DFT results

optB88-vdW//r2SCAN+rVV10 run on bare Ir(111), reaction MoO2Cl2 → MoO2Cl* + Cl* at a full inhibitor layer of aniline (bound by aniline → aniline*; 1.3 per nm²), less one molecule per cell,, 1.59 nm² cell (remark: not checked against measurements) finished: ΔE_r for forming the adsorbed products from the non-interacting reactants = -2.25 eV
HSE06-D3(BJ)//r2SCAN+rVV10 run on amorphous HfO2 with 6.7 OH per nm², reaction [C8H17S]* + Hf(NMe2)4 → NMe2* + [C8H17S]Hf(NMe2)3 (Hf(NMe2)4 = tetrakis(dimethylamido)hafnium) at a full inhibitor layer of 1-octanethiol (bound by OctSH + OH* → C8H17S* + H2O; 4.2 per nm²), less one molecule per cell,, 1.19 nm² cell (remark: not checked against measurements; one patch of a glass that a learned potential made) finished: ΔE_r for forming the adsorbed products from the non-interacting reactants = 0.00 eV
r2SCAN+rVV10 run on Co native oxide surface model: wurtzite CoO(0001), 5.7 OH/nm², all bridging, reaction O-H* + HfCp(NMe2)3 → O-Hf(C5H5)(NMe2)2* + HNMe2 (HfCp(NMe2)3 = (cyclopentadienyl)tris(dimethylamido)hafnium), slab cell with a surface area of 1.40 nm² (remark: not checked against measurements) finished: ΔE_r for forming the adsorbed products from the non-interacting reactants = -3.20 eV, ΔE, separated reactants → separated products = -2.64 eV, E_des of the gaseous product = 0.56 eV
optB88-vdW//r2SCAN+rVV10 run on SiO₂(101) (α-cristobalite, 4.9 surface Cl/nm²), reaction Cl* + Hf(NEtMe)4 → NEtMe* + HfCl(NEtMe)3 (Hf(NEtMe)4 = tetrakis(ethylmethylamido)hafnium), slab cell with a surface area of 1.63 nm² (remark: not checked against measurements; the gaseous product is hardly bound there) finished: ΔE_r for forming the adsorbed products from the non-interacting reactants = -0.63 eV
rev-vdW-DF2//r2SCAN+rVV10 run on clean TiN (100) facet, reaction RuCpEt(CO)2 → Ru(C5H5)Et(CO)* + CO* (RuCpEt(CO)2 = dicarbonyl(cyclopentadienyl)(ethyl)ruthenium) at a full inhibitor layer of acetylacetone (enol) (bound by Hacac → C5H7O2* + ½ H2; 3.4 per nm²), less one molecule per cell,, slab cell with a surface area of 1.78 nm² (remark: not checked against measurements; its electronic state is in doubt) finished: ΔE_r for forming the adsorbed products from the non-interacting reactants = 0.95 eV
rev-vdW-DF2//r2SCAN+rVV10 run on pristine Ru(0001), reaction [C7H8N]* + Ru(tmm)(CO)3 → [C7H8N]Ru(tmm)(CO)2* + CO (Ru(tmm)(CO)3 = tricarbonyl(trimethylenemethane)ruthenium) at a full inhibitor layer of p-toluidine (bound by toluidine → C7H8N* + ½ H2; 1.9 per nm²), slab cell with a surface area of 1.57 nm² (remark: not checked against measurements) finished: ΔE_r for forming the adsorbed products from the non-interacting reactants = 0.53 eV, ΔE, separated reactants → separated products = 0.73 eV
rev-vdW-DF2//r2SCAN+rVV10 run on Si(100)-(2×1), with one H on each dimer atom, carrying the product of Si-H* + MoO2Cl2 → Si-MoO2Cl* + HCl (with one of its O inserted into a bond of the surface), reaction MoOCl(μ-O)* + H2 → MoHO(μ-O)* + HCl, slab cell with a surface area of 1.18 nm² (remark: not checked against measurements; a structure isn't fully relaxed; the precursor's own reaction is doubtful) finished: ΔE_r for forming the adsorbed products from the non-interacting reactants = 0.96 eV, ΔE, separated reactants → separated products = 1.68 eV
optB88-vdW//r2SCAN+rVV10 run on pristine Cu(110), reaction Ru(EtCp)2 → Ru(EtCp)* + EtCp* (Ru(EtCp)2 = bis(ethylcyclopentadienyl)ruthenium), slab cell with a surface area of 1.08 nm² (remark: not checked against measurements) finished: ΔE_r for forming the adsorbed products from the non-interacting reactants = -1.73 eV
rev-vdW-DF2//r2SCAN+rVV10 run on amorphous Ta₂O₅ surface with an OH density of 4.7 nm⁻² and chemisorbed O-Mo(PhEt)(PhEt·H)* formed when Mo(PhEt)2 reacts at O-H* with H transferred to one ethylbenzene ligand, reaction Mo(PhEt)(PhEt·H)* + H2 → MoH(PhEt)(PhEt·H)* + H* (with that H on an atom that held the fragment), slab cell with a surface area of 1.27 nm² (remark: not checked against measurements; one patch of a glass that a learned potential made; the precursor's own reaction is doubtful; the reference surface isn't in its lowest form; the slab has a lower form; the surface rearranged as it relaxed) finished: ΔE_r for forming the adsorbed products from the non-interacting reactants = 1.02 eV
optB88-vdW//r2SCAN+rVV10 run on amorphous Al2O3 with 7.2 OH per nm², reaction O-H* + MoO2Cl2 → O-MoO2Cl* + HCl at a full inhibitor layer of octylphosphonic acid (bound by OctPO3H2 → OctPO3H2*; 4.5 per nm²), less one molecule per cell,, 1.11 nm² cell (remark: not checked against measurements; one patch of a glass that a learned potential made; the reference layer relaxed to a lower form; the slab has a lower form) finished: ΔE, separated reactants → separated products = 0.31 eV
rev-vdW-DF2//r2SCAN+rVV10 run on pristine Mo(110), reaction MoO2Cl2 → MoO2Cl* + Cl* at a full inhibitor layer of (dimethylamino)dimethyl(3,3,3-trifluoropropyl)silane (bound by SiMe2(C2H4CF3)(NMe2) → SiC7H15NF3* + ½ H2; 2.0 per nm²), less one molecule per cell,, slab cell with a surface area of 1.54 nm² (remark: not checked against measurements) finished: ΔE_r for forming the adsorbed products from the non-interacting reactants = -4.83 eV
rev-vdW-DF2//r2SCAN+rVV10 run on native oxide of molybdenum, modeled as amorphous MoO₃ with 4.1 OH per nm², reaction MoCl5 → MoCl4* + Cl* at a full inhibitor layer of pyridine (bound by pyridine → C5H4N* + H*; 2.0 per nm²), less one molecule per cell,, slab cell with a surface area of 1.46 nm² (remark: not checked against measurements; in the adsorbed product the ligand only bridges to the surface; one patch of a glass that a learned potential made) finished: ΔE_r for forming the adsorbed products from the non-interacting reactants = -1.31 eV